DFT results

We ran r2SCAN on Pb2Sb2O4ICl [Amm2] and found that its volume is 20.9 Å³/atom.
When Zn₄S₂SeTe [P4̄m2, tetragonal] is calculated with HSE06, the volume is 22.8 Å³/atom.
We ran MACE-MPA-0 (machine-learned potential) on Ba2Zn4Si3Ge [Amm2] and found that its volume is 21.5 Å³/atom.
When Ba₂AgIrS₄ [C2/m, monoclinic] (m/n superlattice, m = 1, n = 1) is calculated with PBEsol, the volume is 24.6 Å³/atom.
We ran r2SCAN on Ni₃Li [Pm3̄m, cubic] and found that its volume is 10.6 Å³/atom.
We ran r2SCAN on Ca₂Pb₄Te₃Se₃ [Pmmn, orthorhombic] (m/n superlattice, m = 2, n = 2) and found that its volume is 31.6 Å³/atom.
We ran PBEsol on Mo2FeCoIr4 [Pmmm] (1 + 1 superlattice) and found that its volume is 13.3 Å³/atom.
We ran r2SCAN on SrY₂H₈ [P4/mmm, tetragonal] and found that its volume is 14.7 Å³/atom.
We ran HSE06 on Hf4ZnSn [P4/nmm] (2 + 2 superlattice) and found that its volume is 21.2 Å³/atom.
When CsScCdS₃ [Cmcm, orthorhombic] is calculated with SOGGA, the volume is 25.4 Å³/atom.
We ran MACE-MPA-0 (machine-learned potential) on Cr₂Co₂AlGa [Amm2, orthorhombic] (m/n superlattice, m = 1, n = 1) and found that its volume is 11.7 Å³/atom.
When Hg₂Cd₂S₂TeSe [R3m, rhombohedral] (m/n superlattice, m = 1, n = 1) is calculated with r2SCAN, the volume is 29.0 Å³/atom.
We ran HSE06 on K₂ScInO₄ [P3̄m1, trigonal] (m/n superlattice, m = 1, n = 1) and found that its volume is 14.1 Å³/atom.
We ran PET-OMAD-S (machine-learned potential) on BaSrIr₂ [Pmc2₁, orthorhombic] and found that its volume is 28.5 Å³/atom.
When B82-Zr₂Al [P6₃/mmc, hexagonal] is calculated with PBEsol, the volume is 20.0 Å³/atom.
When Nb₂SeS [Pmm2, orthorhombic] (m/n superlattice, m = 1, n = 1) is calculated with r2SCAN, the volume is 16.8 Å³/atom.